According to r²SCAN-D4//ωB97X-D3(BJ), the gas-phase proton-transfer reaction In(CH3)3 + CH3SH → In(CH3S)(CH3)2 + CH4 has a heat of reaction ΔH at 298 K of -122.2 kJ mol⁻¹.
According to PBE0-D3(BJ)//ωB97X-D3(BJ), the gas-phase protolysis Zn(C2H5)2 + H2O2 → Zn(C2H5)(OOH) + C2H6 has a heat of reaction ΔH at 298 K of -75.2 kJ mol⁻¹.
According to r²SCAN-D4//ωB97X-D3(BJ), the gas-phase oxidative addition NbCp(CO)3 + Si2H6 → Nb(SiH3)2Cp(CO)3 (remark: the same calculation in ωB97M-V missed its lab check on transition metals' reaction enthalpies) has a heat of reaction ΔH at 298 K of -118.1 kJ mol⁻¹.
At the ωB97M-V//ωB97X-D3(BJ) level, the gas-phase protolysis MoH2(EtCp)2 + N2H4 → MoH2(NH2NH)(EtCp) + EtCpH (EtCpH: 1-ethylcyclopentadiene) (remark: this method missed its lab check on transition metals' reaction enthalpies) shows a heat of reaction ΔH at 298 K of 144.0 kJ mol⁻¹, a ΔG of reaction at 100 °C and 1 bar of 132.4 kJ mol⁻¹, a ΔG of reaction at 200 °C and 1 bar of 128.7 kJ mol⁻¹, a ΔG of reaction at 300 °C and 1 bar of 125.0 kJ mol⁻¹ and a ΔG of reaction at 400 °C and 1 bar of 121.2 kJ mol⁻¹.
At the ωB97M-V//ωB97X-D3(BJ) level, the gas-phase proton-transfer reaction AlH(CH3)2 + CH3CH2OH → Al(CH3CH2O)(CH3)2 + H2 shows a heat of reaction ΔH at 298 K of -132.7 kJ mol⁻¹, a ΔG of reaction at 100 °C and 1 bar of -116.9 kJ mol⁻¹, a ΔG of reaction at 200 °C and 1 bar of -112.3 kJ mol⁻¹, a ΔG of reaction at 300 °C and 1 bar of -107.9 kJ mol⁻¹ and a ΔG of reaction at 400 °C and 1 bar of -103.6 kJ mol⁻¹.
According to PW6B95-D3(BJ)//ωB97X-D3(BJ), the gas-phase ligand exchange Ir(cod)Cp + AlCl3 → Ir(cod)Cl + AlCpCl2 (cod: 1,5-cyclooctadiene) (remark: not checked against measurements) has a heat of reaction ΔH at 298 K of 141.2 kJ mol⁻¹.
According to PBE0-D3(BJ)//ωB97X-D3(BJ), the gas-phase protolysis Pt(MeCp)(CH3)2(NH2) + NH3 → Pt(MeCp)(CH3)(NH2)2 + CH4 (remark: the same calculation in ωB97M-V missed its lab check on transition metals' reaction enthalpies) has a heat of reaction ΔH at 298 K of 29.5 kJ mol⁻¹.
At the r²SCAN-D4//ωB97X-D3(BJ) level, the gas-phase protolysis GaH2(C2H5) + H2 → GaH3 + C2H6 shows a heat of reaction ΔH at 298 K of -27.4 kJ mol⁻¹.
According to PW6B95-D3(BJ)//ωB97X-D3(BJ), the gas-phase ligand exchange Al(CH3CH(CH3)O)(CH3)2 + In(CH3)3 → Al(CH3)3 + In(CH3CH(CH3)O)(CH3)2 (remark: not checked against measurements) has a heat of reaction ΔH at 298 K of 73.7 kJ mol⁻¹.
At the PBE0-D3(BJ)//ωB97X-D3(BJ) level, the gas-phase protolysis Ga(CH3)3 + CH3SH → Ga(CH3S)(CH3)2 + CH4 shows a heat of reaction ΔH at 298 K of -112.0 kJ mol⁻¹.
According to r²SCAN-D4//ωB97X-D3(BJ), the gas-phase proton-transfer reaction SiCl2(OCH3)2 + CH3OH → SiCl(OCH3)3 + HCl has a heat of reaction ΔH at 298 K of -21.7 kJ mol⁻¹.
At the PW6B95-D3(BJ)//ωB97X-D3(BJ) level, the gas-phase proton-transfer reaction Al(CH3)3 + CH3SH → Al(CH3S)(CH3)2 + CH4 shows a heat of reaction ΔH at 298 K of -117.2 kJ mol⁻¹.
At the r²SCAN-D4//ωB97X-D3(BJ) level, the vapor-phase ligand metathesis of Si(CH3)3(OCH3) with Al(CH3)3 giving Si(CH3)4 and Al(CH3O)(CH3)2 (remark: not checked against measurements) shows a heat of reaction ΔH at 298 K of -38.6 kJ mol⁻¹.
At the PW6B95-D3(BJ)//ωB97X-D3(BJ) level, the gas-phase proton-transfer reaction SiHCl2OH + H2O → SiHCl(OH)2 + HCl shows a heat of reaction ΔH at 298 K of -13.7 kJ mol⁻¹.
According to r²SCAN-D4//ωB97X-D3(BJ), the gas-phase ligand exchange Rh(MeCp)(chd) + Al(CH3)3 → Rh(CH3)(chd) + Al(MeCp)(CH3)2 (chd: 1,3-cyclohexadiene) (remark: not checked against measurements) has a heat of reaction ΔH at 298 K of 182.2 kJ mol⁻¹.
At the PBE0-D3(BJ)//ωB97X-D3(BJ) level, the vapor-phase ligand metathesis of SnH(CH3)3 with BH3 giving SnH2(CH3)2 and BH2CH3 (remark: not checked against measurements) shows a heat of reaction ΔH at 298 K of -36.0 kJ mol⁻¹.
At the PBE0-D3(BJ)//ωB97X-D3(BJ) level, the gas-phase protolysis ZnCl2 + CH3CH(CH3)OH → Zn(CH3CH(CH3)O)Cl + HCl shows a heat of reaction ΔH at 298 K of 86.8 kJ mol⁻¹.
According to r²SCAN-D4//ωB97X-D3(BJ), the gas-phase proton-transfer reaction Ti(NH2)Cl3 + NH3 → Ti(NH2)2Cl2 + HCl (remark: the same calculation in ωB97M-V missed its lab check on transition metals' reaction enthalpies) has a heat of reaction ΔH at 298 K of 71.6 kJ mol⁻¹.
According to ωB97M-V//ωB97X-D3(BJ), the protolysis of Al(N(CH3)2)3 by PH3 in the gas phase, giving Al(N(CH3)2)2(PH2) and HN(CH3)2 has a heat of reaction ΔH at 298 K of 39.5 kJ mol⁻¹, a ΔG of reaction at 100 °C and 1 bar of 23.3 kJ mol⁻¹, a ΔG of reaction at 200 °C and 1 bar of 18.9 kJ mol⁻¹, a ΔG of reaction at 300 °C and 1 bar of 14.4 kJ mol⁻¹ and a ΔG of reaction at 400 °C and 1 bar of 10.0 kJ mol⁻¹.
At the PW6B95-D3(BJ)//ωB97X-D3(BJ) level, the vapor-phase ligand metathesis of Rh(CH3)3F3 with Al(CH3)3 giving Rh(CH3)4F2 and Al(CH3)2F (remark: not checked against measurements; a species has a lower, rearranged form) shows a heat of reaction ΔH at 298 K of -180.6 kJ mol⁻¹.
According to ωB97M-V//ωB97X-D3(BJ), the gas-phase abstraction SiH(N(CH3)2)3 + CH3 → SiH(N(CH2)(CH3))(N(CH3)2)2 + CH4 has a heat of reaction ΔH at 298 K of -60.2 kJ mol⁻¹, a ΔG of reaction at 100 °C and 1 bar of -61.7 kJ mol⁻¹, a ΔG of reaction at 200 °C and 1 bar of -62.1 kJ mol⁻¹, a ΔG of reaction at 300 °C and 1 bar of -62.4 kJ mol⁻¹ and a ΔG of reaction at 400 °C and 1 bar of -62.8 kJ mol⁻¹.
According to ωB97M-V//ωB97X-D3(BJ), the vapor-phase ligand metathesis of HfH3I with SiH4 giving HfH4 and SiH3I (remark: not checked against measurements) has a heat of reaction ΔH at 298 K of 125.0 kJ mol⁻¹, a ΔG of reaction at 100 °C and 1 bar of 125.4 kJ mol⁻¹, a ΔG of reaction at 200 °C and 1 bar of 125.4 kJ mol⁻¹, a ΔG of reaction at 300 °C and 1 bar of 125.5 kJ mol⁻¹ and a ΔG of reaction at 400 °C and 1 bar of 125.4 kJ mol⁻¹.
According to PBE0-D3(BJ)//ωB97X-D3(BJ), the oxidative addition reaction Ru(CO)4 + HF → RuHF(CO)4 in the gas phase (remark: the same calculation in ωB97M-V missed its lab check on transition metals' reaction enthalpies) has a heat of reaction ΔH at 298 K of -48.4 kJ mol⁻¹.
At the CCSD(T)//ωB97X-D3(BJ) level, the gas-phase protolysis SnCl3F + HF → SnCl2F2 + HCl shows a heat of reaction ΔH at 298 K of 32.6 kJ mol⁻¹.
According to CCSD(T)//ωB97X-D3(BJ), the vapor-phase ligand metathesis of HfI4 with Al(C2H5)3 giving Hf(C2H5)I3 and Al(C2H5)2I (remark: not checked against measurements) has a heat of reaction ΔH at 298 K of 5.0 kJ mol⁻¹.
At the ωB97M-V//ωB97X-D3(BJ) level, the gas-phase abstraction Mo((CH3)3CN)2(N(CH3)2)2 + CH3 → Mo((CH3)3CN)2(CH3NCH2)(N(CH3)2) + CH4 (remark: this method missed its lab check on transition metals' reaction enthalpies) shows a heat of reaction ΔH at 298 K of -70.8 kJ mol⁻¹, a ΔG of reaction at 100 °C and 1 bar of -70.9 kJ mol⁻¹, a ΔG of reaction at 200 °C and 1 bar of -70.9 kJ mol⁻¹, a ΔG of reaction at 300 °C and 1 bar of -70.8 kJ mol⁻¹ and a ΔG of reaction at 400 °C and 1 bar of -70.8 kJ mol⁻¹.
At the CCSD(T)//ωB97X-D3(BJ) level, the gas-phase ligand exchange TaBr5 + BCl3 → TaBr4Cl + BBrCl2 (remark: not checked against measurements) shows a heat of reaction ΔH at 298 K of 8.6 kJ mol⁻¹.
At the CCSD(T)//ωB97X-D3(BJ) level, the vapor-phase ligand metathesis of ScBr3 with Al(C2H5)3 giving Sc(C2H5)Br2 and Al(C2H5)2Br (remark: not checked against measurements) shows a heat of reaction ΔH at 298 K of 19.2 kJ mol⁻¹.
According to ωB97M-V//ωB97X-D3(BJ), the gas-phase proton-transfer reaction Ga(CH3)2(OH) + H2O → Ga(CH3)(OH)2 + CH4 has a heat of reaction ΔH at 298 K of -74.9 kJ mol⁻¹, a ΔG of reaction at 100 °C and 1 bar of -68.7 kJ mol⁻¹, a ΔG of reaction at 200 °C and 1 bar of -67.3 kJ mol⁻¹, a ΔG of reaction at 300 °C and 1 bar of -65.8 kJ mol⁻¹ and a ΔG of reaction at 400 °C and 1 bar of -64.4 kJ mol⁻¹.
According to r²SCAN-D4//ωB97X-D3(BJ), the gas-phase proton-transfer reaction Ti(OH)2Br2 + H2O → Ti(OH)3Br + HBr (remark: the same calculation in ωB97M-V missed its lab check on transition metals' reaction enthalpies) has a heat of reaction ΔH at 298 K of 21.7 kJ mol⁻¹.
At the r²SCAN-D4//ωB97X-D3(BJ) level, the gas-phase proton-transfer reaction W(NH2)3Br2 + NH3 → W(NH2)4Br + HBr (remark: the same calculation in ωB97M-V missed its lab check on transition metals' reaction enthalpies; strong spin-orbit coupling is left out) shows a heat of reaction ΔH at 298 K of 68.1 kJ mol⁻¹.
At the PW6B95-D3(BJ)//ωB97X-D3(BJ) level, the gas-phase oxidative addition Rh(EtCp) + H2S → RhH(EtCp)(SH) (remark: the same calculation in ωB97M-V missed its lab check on transition metals' reaction enthalpies) shows a heat of reaction ΔH at 298 K of -200.4 kJ mol⁻¹.